LAK predicts that Y₂ReC₂ (space group Pnma) (r2SCAN structure, axes b < a < c) has a ballistic conductance per area (across the (001) plane) of 0.234 ×10¹⁵ S/m², a ballistic conductance per area (across the (100) plane) of 0.341 ×10¹⁵ S/m², a ballistic conductance per area (across the (010) plane) of 0.248 ×10¹⁵ S/m², a ballistic conductance per area (across the (110) plane) of 0.312 ×10¹⁵ S/m², a ballistic conductance per area (across the (101) plane) of 0.303 ×10¹⁵ S/m² and a ballistic conductance per area (across the (011) plane) of 0.274 ×10¹⁵ S/m².
r²SCAN+rVV10 gives antipolar orthorhombic (Pbca) HfO2 with La on 12.5% of the cation sites and Mo on 6.25% of the cation sites (stress-free, one quasi-random Hf26La4Mo2O64 cell) an effective coordination number of O of 3.2 and a mean bond length of O of 2.124 Å.
B2GP-PLYP-D3(BJ)//ωB97X-D3(BJ) predicts that gaseous C5F12 (name: perfluoropentane) (remark: not checked against measurements) has an adiabatic electron affinity (the anion is much stretched) of 0.17 eV and an anion vertical detachment energy (the anion is much stretched) of 3.15 eV.
hybrid DFT (HSE06) gives V_O near the a-Al₂O₃/a-In₃GaZn₂O₈ interface (6.8 Å into the amorphous In3GaZn2O8 from interface 1, at a site bonded to 1 Ga + 1 In + 2 Zn) (remark: one site in one model; one charge is only metastable; the glass itself may hold the carrier; includes a wider rearrangement of the stack; not converged with the cell's size; an unsure charge correction; a lower structure may be missing; this method missed its lab check; includes rebonding) a mass-weighted displacement ΔQ between the charge states (+2/0) of 21.1 amu^½ Å.
rev-vdW-DF2 predicts that CH3CH adsorbed on N/Ti-terminated TiN(100) (remark: this method missed its lab check) has a formation energy (against CH4(g) and H2(g)) of 2.39 eV.
DFT (r2SCAN) predicts that nickel monoaluminide (space group Pm-3m) (under a constant hydrostatic pressure of 8 GPa, in tension along [100], other stresses relaxed, stress and strain counted from the hydrostatic state) (remark: past the first instability in r2SCAN) has a transverse strain (along [010], at 55% tensile strain) of -12.0 %, a transverse strain (along [010], at 57.5% tensile strain) of -12.1 %, a transverse strain (along [010], at 60% tensile strain) of -12.2 %, a transverse strain (along [010], at 62.5% tensile strain) of -12.3 %, a transverse strain (along [010], at 65% tensile strain) of -12.4 % and a transverse strain (along [010], at 67.5% tensile strain) of -12.6 %.
r²SCAN on HSE06 geometries predicts that a N interstitial in beta-gallium sesquioxide (charge 0, spin 1/2, about C1 symmetry, nucleus: O with 1 N at 1.32 Å and 1 Ga at 1.90 Å, 1.32 Å from the atom with the most spin) (remark: in a test radical the isotropic part was over 25% off the all-electron value) has an isotropic ¹⁷O hyperfine coupling a of -42.7 MHz and an axial ¹⁷O hyperfine coupling b (A∥ = a + 2b) of -44.5 MHz.
RPBE//rev-vdW-DF2 predicts that splitting of Ru(PF₃)₅* into Ru(PF₃)₄* and PF₃* on the (0001) face of ruthenium with preadsorbed iodine at 2.5 × 10¹⁴ cm⁻² (1.59 nm² cell) (remark: the layer has a lower arrangement that the search missed; the search may have missed a lower arrangement of the layer; the saddle is mainly another motion than the bond's breaking; a reactant or product has no intact minimum; the clean surface's value is doubtful; further bonds break past the saddle) has an energy of the transition state less that on the clean surface, both relative to the gas of 0.11 eV.
DD-RSH-CAM gives substitutional W in cubic diamond (carbon) a distance from the W atom to its nearest neighbour, C (charge +2) of 1.81 Å, a displacement of the W atom from the lattice site (charge +2) of 0.54 Å, a distance from the W atom to its nearest neighbour, C (charge +1) of 1.84 Å, a displacement of the W atom from the lattice site (charge +1) of 0.08 Å, a distance from the W atom to its nearest neighbour, C (charge 0) of 1.85 Å and a displacement of the W atom from the lattice site (charge 0) of 0.03 Å.
rev-vdW-DF2 predicts that the band of the O-H stretch of OH bonded to Ga (one mode per cell) at the reacting site after the step H2O(g) → OH* + H* (at an adatom and the nearest rest atom (bare Ga and bare Ga)) on clean GaN(0001)-2×2 with Ga adatoms (1.0 nm² cell) (remark: the product may have lower forms) has a mean length of the stretching bonds of 0.975 Å.
optB88-vdW//rev-vdW-DF2 predicts that SiH₂I₂(ads) → SiH₂I(ads) + I(ads) on Si-terminated NbSi₂(10-12) (remark: not checked against measurements; an adsorbate has partly split; a bond is so stretched that an adsorbate may be little more than its pieces) has a reaction energy (each species adsorbed separately) of -0.69 eV.
ωB97M-V/SMD//B3LYP-D4 with no outer waters and a literature proton hydration energy gives the reaction [TaO(OH)₃(H₂O)₂] + HCO₃⁻ + H⁺ ⇌ [Ta(HCO₃)(OH)₄(H₂O)] + H₂O in aqueous solution (ligand, in any protonation state: carbonate) (remark: not checked against measurements, and ωB97M-V/SMD's mean absolute error on binding constants is 8.1 log units) a log10 of the equilibrium constant at 25 °C of 6.6 and a standard Gibbs energy of reaction at 25 °C of -38.0 kJ/mol.
DFT (r2SCAN) predicts that Co at the coincidence interface of Ru(0001) with Ti-terminated TiN(111) (one solute atom per 1.01 nm², matched at 16:13 surface cells, rotated by 13.9°, TiN strained by 0.3% and 0.3%) (remark: this method missed its lab check; an idealized interface, with no sites tried inside the TiN; the conductor would break within itself first) has a Rice-Wang change in the work of separation per solute atom (negative if embrittling) (solute on the Ru fracture surface) of 0.04 eV and a change in the work of separation per area (solute on the Ru fracture surface) of 0.01 J/m².
DFT (r2SCAN) predicts that Cl diffusion along the coincidence interface of Mo(110) with Ti-terminated TiN(111) (matched at 14:13 surface cells, rotated by 0.8°, TiN strained by 0.2% and -2.7%) (remark: this method missed its lab check; an idealized interface) has a segregation energy from its most stable site in bulk Mo (negative if bound) of -1.62 eV.
PBEsol ΔSCF on r²SCAN+rVV10 geometries gives a surface Ru atom (bonded to 6 Al and 4 Ru, and to Cl of the adsorbate; level with the adsorbate-free surface's top heavy atom; one of 4 alike) beside reacted PCl3 (split into P (on Al and Ru) and 3 × Cl (on Al and Ru)) on clean (110) surface of RuAl (coverage 1.00 per nm²) (remark: its lab check passed, but had no case like this; its calibration, in a metal, may not carry over; other products may be lower) a core-level Ru 3d5/2 binding energy (from the Fermi level, calibrated to one measured line) of 278.68 eV.
B3LYP-D4/C-PCM with no outer waters gives the [Rh(OH)(H₂O)₅]2+ cation in aqueous media (octahedral, singlet) a O-H bond length of the most positive H of 0.975 Å, a zero-point energy of 374.7 kJ/mol and a coordination number of Rh of 6.
scalar-relativistic r²SCAN gives an isolated neutral Co–Pb atom pair (lowest electronic state found, spin-unrestricted) a net number of unpaired spins (1.4 Å apart) of 1, a net number of unpaired spins (1.5 Å apart) of 1 and a net number of unpaired spins (1.6 Å apart) of 1.
detailed balance with unit sticking on rev-vdW-DF2 predicts that HN(CH3)2 adsorbed on Al-terminated Al3Ti(110) (remark: this method missed its lab check on binding energies) has a log10 of the desorption rate constant in s⁻¹ (200 °C) of 5.6, a log10 of the desorption rate constant in s⁻¹ (300 °C) of 7.5 and a log10 of the desorption rate constant in s⁻¹ (400 °C) of 8.8.
r²SCAN+rVV10 predicts that Y-substituted wurtzite Al₀.₆₇Sc₀.₃₃N (16.7% cation-site substitution) ((0001) film at +2% biaxial strain, one quasi-random Al24Sc16Y8N48 cell, single domain) (remark: not checked against measurements) has a piezoelectric constant e33 of 3.54 C/m², a piezoelectric constant e31 of -0.76 C/m², a piezoelectric constant e15 of -0.12 C/m² and a piezoelectric constant e31,f of a clamped film of -3.75 C/m².
optB88-vdW//r²SCAN+rVV10 gives butanal adsorbed on methylated a-SiO₂ representing SiOCH, with surface densities of 2.8 nm⁻² for Si-CH₃ and 1.4 nm⁻² for OH (1.45 nm² cell) (remark: not checked against measurements; one patch of a glass that a learned potential made; the slab may have a lower form) a molecular adsorption energy (negative if bound) of -1.00 eV.
r²SCAN+rVV10 predicts that a free-standing (110) slab of polar orthorhombic (Pca21) ZrO₂ with 8 cation layers (polar axis c, with 2 H2O taken up on each face per 37 Å² cell) (remark: not checked against measurements) has a mean bond length of O bound to 3 cations (at the surface) of 2.10 Å, a mean Bader charge of O bound to 3 cations (at the surface) of -1.32 e, a mean bond length of OH bound to 1 cation (at the surface) of 1.99 Å, a mean Bader charge of OH bound to 1 cation (at the surface) of -0.67 e, a mean bond length of OH bound to 2 cations (at the surface) of 2.19 Å and a mean Bader charge of OH bound to 2 cations (at the surface) of -0.70 e.
ωB97M-V//ωB97X-D3(BJ) gives gaseous HfCp2Br (name: bromobis(cyclopentadienyl)hafnium) (remark: not checked against measurements) a vertical ionization energy of 5.93 eV, an adiabatic ionization energy of 5.90 eV, a vertical electron affinity of 0.23 eV, an adiabatic electron affinity of 0.46 eV and an anion vertical detachment energy of 0.57 eV.
DFT (r2SCAN) gives a H interstitial neighboring a H interstitial in zirconium(IV) silicate (space group I4₁/amd) (charge 0) (remark: such values missed their lab check) an initial-state O 1s binding-energy shift from the perfect crystal (mean over 2 atoms 2.1 Å from the defect's centre) of -0.33 eV, an initial-state O 1s binding-energy shift from the perfect crystal (mean over 2 atoms 2.2 Å from the defect's centre) of 0.00 eV, an initial-state O 1s binding-energy shift from the perfect crystal (mean over 2 atoms 2.5 Å from the defect's centre) of 0.18 eV, an initial-state Si 2p binding-energy shift from the perfect crystal (one atom 2.5 Å from the defect's centre) of 0.04 eV, an initial-state Si 2p binding-energy shift from the perfect crystal (mean over 2 atoms 2.9 Å from the defect's centre) of -0.09 eV and an initial-state O 1s binding-energy shift from the perfect crystal (mean over 2 atoms 3.1 Å from the defect's centre) of 0.01 eV.
harmonic transition-state theory on rev-vdW-DF2 gives the dissociation of adsorbed CH₃ into adsorbed CH₂ and H on Ir(111) (remark: this method missed its lab check on barriers) a log10 of the forward rate constant in s⁻¹ (200 °C) of 9.7, a log10 of the forward rate constant in s⁻¹ (300 °C) of 10.1, a log10 of the forward rate constant in s⁻¹ (400 °C) of 10.3 and a log10 of the backward rate constant in s⁻¹ (300 °C, per site at unit coverages) of 9.2.
B2GP-PLYP-D3(BJ)//ωB97X-D3(BJ) gives the electron-impact fragmentation of HOCl gas into the cation ClO⁺ and the atomic anion H⁻ (remark: not checked against measurements) a thermochemical threshold energy at 0 K of 14.16 eV.
r²SCAN+rVV10 gives the reaction Si-N + HF → Si-F + H-N of one molecule with one Si-N bond in hydrogenated amorphous silicon nitride (SiN:H) with 20% H (modelled as Si44N62H26) (at one 1.86 Å bond picked for a low product, with the attacked Si bonded to 4 N, and the leaving N to 3 Si at angles of 120° and 128° to the bond) (remark: barely checked against measurements; the glass is a bond-switching model; probably about 0.2 eV too low, to judge by coupled cluster on molecules) a transition-state energy (relative to the free gas and the empty glass) of 0.75 eV and an activation barrier (from the molecule's lowest state beside the bond) of 0.71 eV.
DFT (r2SCAN) predicts that an O atom (bonded to 2 In and 2 Zn; 3.46 Å from the defect) at an O vacancy (charge +2; the missing O was bonded to 4 Zn; nearest metals Zn at 2.4 Å, Zn at 2.5 Å, Zn at 2.6 Å, Zn at 2.6 Å and Zn at 3.3 Å) in In-Zn-O in the amorphous phase (In:Zn at. ratio 1:3) (remark: such values missed their lab check; a learned potential made the glass; includes a lasting rearrangement of the glass) has a quadrupole coupling C_Q of ¹⁷O of -2.13 MHz and a field-gradient asymmetry η of 0.62.
ωB97M-V/SMD//B3LYP-D4 predicts that HF attack on an InF₂(H₂O)-OIn(OH)₂(H₂O) cluster representing In₂O₃ with In–O bond rupture in aqueous medium (3 further explicit waters, etchant at 1 mol/L, a path on which the metal first binds the new group) (remark: this method missed its lab check; the change with temperature is unreliable; the metal has fewer neighbors than in many solids, so may react far more easily than its film; the metal may hold too few waters; ωB97M-V's barriers on metals are below measured ones; forms with a further bridge, which can be much lower, were left out) has a Gibbs energy barrier at 80 °C (largest rise from the reactants or any minimum reached first) of 52.5 kJ/mol and a log10 of the Eyring rate per bond in s⁻¹ (80 °C, 1 mol/L of etchant) of 5.1.
DFT (r2SCAN) predicts that a vacant Zn site neighboring Si substituting for Ga in indium gallium zinc oxide (space group P2/m) (Ga and Zn ordered in rows, charge -1, C1 symmetry, atom: the defect's Si, with 4 O as neighbours) has a single-atom (Einstein) wavenumber (stiffest axis, with all other atoms held) of 683 cm-1, a single-atom (Einstein) wavenumber (middle axis, with all other atoms held) of 628 cm-1 and a single-atom (Einstein) wavenumber (softest axis, with all other atoms held) of 543 cm-1.
RPBE//rev-vdW-DF2 gives the reaction Si2H6* + Cl* → SiH3SiH2* + HCl* on Si-terminated IrSi(011) (axes b < a < c) an activation barrier from the separately adsorbed reactants of 1.25 eV.
RPBE predicts that migration of the O interstitial in bcc wolfram (path: the lowest for long-range travel) has a migration barrier of 0.20 eV.
r²SCAN ΔSCF on r²SCAN+rVV10 geometries gives an F atom (in F3Sn; bonded to Sn; accepting an H bond from O; one of 3 alike) of reacted SnF4 (split into F3HOSn (with OH from the slab, on O) and F (on Al)) on hydroxylated α-Al₂O₃(0001) surface with 15.3 bridging OH groups per nm² (coverage 0.73 per nm²) (remark: its lab check passed, but had no case like this; other products may be lower) a core-level F 1s binding energy (from the vacuum level of the adsorbate-free surface, calibrated to one measured line) of 689.37 eV.